Computed values

Within MACE-MPA-0 (machine-learned potential), Ta3WAs4 (P-1) is found to have an atomic volume of 17.2 Å3/atom.
Within DFT (r2SCAN), Ga4AlBAs6 (P3m1) is found to have a calculated VBM–CBM gap of 0.24 eV.
HfSb (R3m) was studied in DFT (r2SCAN), where its DOS near EF (about ±0.2 eV) equals 0.302 states/eV per atom, its avg. Fermi velocity vF equals 2.958 10⁵ m/s and its relative energy vs. the P63/mmc polymorph equals 59.58 meV atom⁻¹.
Within SevenNet-l3i5 (machine-learned potential), Ca2MgGeN (P4/mmm) is found to have an atomic volume of 20.0 Å3/atom.
Within hybrid DFT (HSE06), enstatite (MgSiO3) (shear strain of +4.5% between the [010] and [001] directions) is found to have a calculated VBM–CBM gap of 6.68 eV. When unstrained MgSiO3 (enstatite, Pbca) is measured, the band gap is 8.8 eV (300 K, normal-incidence specular reflectance).
MgCd4S4Te (I-4m2) was studied in MACE-MPA-0 (machine-learned potential), where its lowest q = 0 optical phonon frequency ν_opt (minus sign if imaginary) equals 30.17 cm-1.
half-Heusler TiPtGe (ε_biax = +2.4% in the (110) plane, all other strains zero) was studied in DFT-PBEsol (remark: doubtful), where its electron effective mass equals 0.54 m_e.
Ti6C3N (C2) was studied in DFT-PBEsol, where its DOS near EF (about ±0.2 eV) equals 0.494 states/eV per atom.
Within B3LYP, Cs2ReF6 (P-3m1) is found to have a magnetic moment per atom of 0.33 μ_B/atom.
Rb2TlPO4 (Imm2) was studied in DFT-PBEsol, where its median optical excitation energy equals 9.025 eV.
Hf2TeSe6 (P-31m) was studied in HSE06+D3(BJ), where its calculated VBM–CBM gap equals 2.02 eV.
Within HSE12s, CrHfCN (P21/c) is found to have a calculated VBM–CBM gap of 0.00 eV.